Within HSE06 hybrid DFT, SnMgLi2S4 (space group #82) is found to have a theoretical minimum direct band gap of 3.62 eV, a theoretical Eg (with SOC) of 3.60 eV and a theoretical SOC-corrected minimum direct gap of 3.60 eV.
FeBiLaCaO6 (space group #7) was studied in HSE06 hybrid DFT, where its theoretical minimum direct band gap equals 1.29 eV.
Within r2SCAN+U, Cr3P4O14 (space group #2) is found to have a theoretical minimum direct band gap of 1.58 eV.
Within GW (G0W0@r2SCAN), Ta4SrO11 (space group #182) is found to have a theoretical minimum direct band gap of 5.54 eV, a quasiparticle renormalization factor Z at the VBM of 0.77, a Z(CBM) of 0.80, a theoretical Eg (with SOC) of 5.21 eV and a theoretical SOC-corrected minimum direct gap of 5.42 eV.